Q: What does harmonic transition-state theory on RPBE//rev-vdW-DF2 give for the reaction N2H4* → 2 NH2* on Rh(211) precovered with 1.7 (MeCp) per nm² (1.78 nm² cell) (remark: the layer has a lower arrangement that the search missed)?
A: The log10 of the forward rate constant in s⁻¹ (200 °C) is 7.4, the log10 of the forward rate constant in s⁻¹ (300 °C) is 8.4, the log10 of the forward rate constant in s⁻¹ (400 °C) is 9.1 and the log10 of the backward rate constant in s⁻¹ (300 °C, per site at unit coverages) is -12.1.

Task: estimate the harmonic transition-state theory on optB88-vdW//rev-vdW-DF2 result for the elementary step cyclo[CH2CH2CHCHCH2CHCHCH]* → cyclo[CCH2CH2CHCHCHCH2CH]* + H* on the Ir(100) surface (remark: the same calculation in rev-vdW-DF2 missed its lab check on barriers).
Answer: log10 of the forward rate constant in s⁻¹ (200 °C) 7.5, log10 of the forward rate constant in s⁻¹ (300 °C) 8.5, log10 of the forward rate constant in s⁻¹ (400 °C) 9.2 and log10 of the backward rate constant in s⁻¹ (300 °C, per site at unit coverages) 6.4

Task: estimate the harmonic transition-state theory on optB88-vdW//rev-vdW-DF2 result for the reaction MoH2Cp2* → MoHCp2* + H* on Mo(110) precovered with 1.7 (Cp) per nm² (1.75 nm² cell) (remark: the same calculation in rev-vdW-DF2 missed its lab check on clean surfaces' barriers; an adsorbate's ring lies on the surface, and has nearly left its metal; may be too fast, as any rise to the separated fragments isn't counted).
Answer: log10 of the forward rate constant in s⁻¹ (200 °C) 11.1, log10 of the forward rate constant in s⁻¹ (300 °C) 11.4 and log10 of the forward rate constant in s⁻¹ (400 °C) 11.7